the gas-phase oxidative addition Cu(hfac) + HI → CuH(hfac)I, hfac: hexafluoroacetylacetonate by ωB97X-D3(BJ) (remark: a species has a lower, rearranged form; a species is a high-lying triplet, not what would really form) => molar reaction entropy Δ_rS at T = 298 K and p = 1 bar -114.1 J/(mol K), ΔZPE of reaction 0.6 kJ/mol
gas-phase metathesis of Nb(CH₃O)₅ with SiH₃N(CH₃)₂ to form Nb(N(CH₃)₂)(CH₃O)₄ and SiH₃OCH₃ by ωB97X-D3(BJ) => molar reaction entropy Δ_rS at T = 298 K and p = 1 bar -8.4 J/(mol K), ΔZPE of reaction -0.2 kJ/mol
reaction of WCl₆ with PH₃ to form W(PH₂)Cl₅ and HCl in the gas phase by ωB97X-D3(BJ) => molar reaction entropy Δ_rS at T = 298 K and p = 1 bar 15.0 J/(mol K), ΔZPE of reaction 0.3 kJ/mol
homogeneous gas reaction in which TiBr₄ and TiCl₄ swap ligands to yield TiBr₃Cl and TiBrCl₃ by ωB97X-D3(BJ) => molar reaction entropy Δ_rS at T = 298 K and p = 1 bar 24.8 J/(mol K), ΔZPE of reaction 0.1 kJ/mol
reaction of ReCl₅ with N₂H₄ to form Re(NH₂NH)Cl₄ and HCl in the gas phase by ωB97X-D3(BJ) => molar reaction entropy Δ_rS at T = 298 K and p = 1 bar -4.7 J/(mol K), ΔZPE of reaction -10.8 kJ/mol
reaction of WCl₃I₃ with HI to form WCl₂I₄ and HCl in the gas phase by ωB97X-D3(BJ) => molar reaction entropy Δ_rS at T = 298 K and p = 1 bar 0.7 J/(mol K), ΔZPE of reaction 2.1 kJ/mol
homogeneous gas reaction in which SiH₃N(CH₃)₂ and BBr₃ swap ligands to yield SiH₂BrN(CH₃)₂ and BHBr₂ by ωB97X-D3(BJ) => molar reaction entropy Δ_rS at T = 298 K and p = 1 bar 3.4 J/(mol K), ΔZPE of reaction 5.2 kJ/mol
the gas-phase protolysis Ir(OH)3F3 + H2O → Ir(OH)4F2 + HF by ωB97X-D3(BJ) => molar reaction entropy Δ_rS at T = 298 K and p = 1 bar 2.0 J/(mol K), ΔZPE of reaction -1.4 kJ/mol
gas-phase addition MoO₂(C5H7O2)2 + H₂O → MoO(C5H7O2)2(OH)₂, acac: acetylacetonate by ωB97X-D3(BJ) => molar reaction entropy Δ_rS at T = 298 K and p = 1 bar -162.7 J/(mol K), ΔZPE of reaction 13.9 kJ/mol
insertion Ti(CH₃)Cl₃(g) + SiF₂(g) → Ti(SiClF₂)(CH₃)Cl₂(g) by ωB97X-D3(BJ) => molar reaction entropy Δ_rS at T = 298 K and p = 1 bar -160.1 J/(mol K), ΔZPE of reaction 5.1 kJ/mol
silyl-transfer reaction IrCl₃ + SiHCl₃ → Ir(SiCl₃)Cl₂ + HCl in the gas phase by ωB97X-D3(BJ) => molar reaction entropy Δ_rS at T = 298 K and p = 1 bar -27.1 J/(mol K), ΔZPE of reaction -5.5 kJ/mol
gas-phase reaction between MoOCl₃ and Si₂H₆ yielding the addition product Mo(SiH₃O)(SiH₃)Cl₃ by ωB97X-D3(BJ) => molar reaction entropy Δ_rS at T = 298 K and p = 1 bar -156.2 J/(mol K), ΔZPE of reaction 8.6 kJ/mol
homogeneous gas reaction in which RuCl₄ and GeH₄ swap ligands to yield RuHCl₃ and GeH₃Cl by ωB97X-D3(BJ) (remark: a ground state's spin is unsure) => molar reaction entropy Δ_rS at T = 298 K and p = 1 bar 24.0 J/(mol K), ΔZPE of reaction 4.5 kJ/mol
gas-phase abstraction W((CH3)3CN)2(N(CH3)2)2 + CH3 → W(CH3C(CH2)(CH3)N)((CH3)3CN)(N(CH3)2)2 + CH4 by ωB97X-D3(BJ) => molar reaction entropy Δ_rS at T = 298 K and p = 1 bar 8.1 J/(mol K), ΔZPE of reaction 1.0 kJ/mol
the gas-phase protolysis Al(CH3)2F + HF → Al(CH3)F2 + CH4 by ωB97X-D3(BJ) => molar reaction entropy Δ_rS at T = 298 K and p = 1 bar -18.3 J/(mol K), ΔZPE of reaction 7.6 kJ/mol
gas-phase protonolysis CpRh(C2H4)2 + HBr → Rh(C₂H₄)₂Br + CpH by ωB97X-D3(BJ) => molar reaction entropy Δ_rS at T = 298 K and p = 1 bar 32.9 J/(mol K), ΔZPE of reaction 7.3 kJ/mol
gas-phase ligand exchange Cu(dmap)2 + SiH(CH3)3 → CuH(dmap) + Si(CH3)3(OCH(CH2N(CH3)2)(CH3)), dmap: 1-dimethylamino-2-propoxide by ωB97X-D3(BJ) => molar reaction entropy Δ_rS at T = 298 K and p = 1 bar 37.5 J/(mol K), ΔZPE of reaction -4.1 kJ/mol
gas-phase ligand exchange Mo((CH3)3CN)2(N(CH3)2)2 + SiH2Cl2 → MoH((CH3)3CN)2(N(CH3)2) + SiHCl2N(CH3)2 by ωB97X-D3(BJ) => molar reaction entropy Δ_rS at T = 298 K and p = 1 bar 11.0 J/(mol K), ΔZPE of reaction 2.6 kJ/mol
homogeneous gas reaction in which GeH(CH₂CH₃)₃ and Zn(C₂H₅)₂ swap ligands to yield Ge(CH₂CH₃)₄ and ZnH(C₂H₅) by ωB97X-D3(BJ) => molar reaction entropy Δ_rS at T = 298 K and p = 1 bar -19.0 J/(mol K), ΔZPE of reaction -2.1 kJ/mol
homogeneous gas reaction in which RhCl(CO)₂ and BBr₃ swap ligands to yield RhBr(CO)₂ and BBr₂Cl by ωB97X-D3(BJ) => molar reaction entropy Δ_rS at T = 298 K and p = 1 bar 7.6 J/(mol K), ΔZPE of reaction 0.6 kJ/mol
the gas-phase abstraction Ru(cymene)(chd) + OH → Ru(cyclo[CH2CHCHCHCHCH])(cymene) + H2O, chd: 1,3-cyclohexadiene, cymene: p-cymene by ωB97X-D3(BJ) => molar reaction entropy Δ_rS at T = 298 K and p = 1 bar 21.2 J/(mol K), ΔZPE of reaction -3.0 kJ/mol
the gas-phase ligand exchange TiH3Cl + SiH4 → TiH4 + SiH3Cl by ωB97X-D3(BJ) => molar reaction entropy Δ_rS at T = 298 K and p = 1 bar -1.3 J/(mol K), ΔZPE of reaction -3.5 kJ/mol
gas-phase abstraction Co(Me-amd)2 + CH3 → Co(CH3NC(CH2)NCH3)(Me-amd) + CH4, Me-amd: N,N'-dimethylacetamidinate by ωB97X-D3(BJ) (remark: a ground state's spin is unsure) => molar reaction entropy Δ_rS at T = 298 K and p = 1 bar -5.7 J/(mol K), ΔZPE of reaction 3.5 kJ/mol
formation of Rh(CH₂CHCH₂)(NH₂)₂(CO) from Rh(CH₂CHCH₂)(CO) and N₂H₄ by gas-phase oxidative addition by ωB97X-D3(BJ) (remark: a species has a lower, rearranged form) => molar reaction entropy Δ_rS at T = 298 K and p = 1 bar -177.7 J/(mol K), ΔZPE of reaction 1.6 kJ/mol